DFT results

r2SCAN gives Na2RbGeF8 [P2/m, #10] an unsigned quadrupole coupling constant (QCC) of Na of 2.13 MHz, a Na NQR frequency ν_NQR (highest line) of 1.13 MHz, a principal EFG component Vzz at the Ge site of -0.48 ×10²¹ V/m², a Ge-site field-gradient asymmetry parameter of 0.71, an unsigned quadrupole coupling constant (QCC) of Ge of 2.27 MHz and a Ge NQR frequency ν_NQR (highest line) of 0.363 MHz.
r2SCAN+rVV10 gives BaPb2B2O6 [P-3, #147] an unsigned quadrupole coupling constant (QCC) of O of 4.06 MHz and an O NQR frequency ν_NQR (highest line) of 1.08 MHz.
r2SCAN gives KMoO2(PO4) [Fddd] an unsigned quadrupole coupling constant (QCC) of Mo of 3.69 MHz, a Mo NQR frequency ν_NQR (highest line) of 0.985 MHz, a principal EFG component Vzz at the P site of 2.64 ×10²¹ V/m² and a P-site field-gradient asymmetry parameter of 0.96.
r2SCAN gives ZnInAlO4 [Cmcm] an unsigned quadrupole coupling constant (QCC) of In of 142 MHz, an In NQR frequency ν_NQR (highest line) of 23.7 MHz, a principal EFG component Vzz at the Al site of 1.53 ×10²¹ V/m², an Al-site field-gradient asymmetry parameter of 0.73, an unsigned quadrupole coupling constant (QCC) of Al of 5.43 MHz and an Al NQR frequency ν_NQR (highest line) of 1.50 MHz.
r2SCAN predicts that BiIn8Ca2 [P4/mmm, #123] has an unsigned quadrupole coupling constant (QCC) of Bi of 353 MHz and a Bi NQR frequency ν_NQR (highest line) of 58.8 MHz.
r2SCAN+rVV10 gives ScCaRbCl6 [P-31c, #163] an unsigned quadrupole coupling constant (QCC) of Ca of 0.744 MHz, a Ca NQR frequency ν_NQR (highest line) of 0.159 MHz, a principal EFG component Vzz at the Sc site of -0.27 ×10²¹ V/m², a Sc-site field-gradient asymmetry parameter of 0.00, an unsigned quadrupole coupling constant (QCC) of Sc of 1.45 MHz and a Sc NQR frequency ν_NQR (highest line) of 0.310 MHz.
r2SCAN predicts that ruthenia [Pa-3, #205] has an unsigned quadrupole coupling constant (QCC) of O of 2.36 MHz and an O NQR frequency ν_NQR (highest line) of 0.709 MHz.
r2SCAN+U gives Lu2CuPo2O14S2 [P-1, #2] an unsigned quadrupole coupling constant (QCC) of Cu of 77.3 MHz, a Cu NQR frequency ν_NQR (highest line) of 38.7 MHz, a principal EFG component Vzz at the Po site of -78.2 ×10²¹ V/m², a Po-site field-gradient asymmetry parameter of 0.25, a principal EFG component Vzz at the S site of -1.17 ×10²¹ V/m² and a S-site field-gradient asymmetry parameter of 0.22.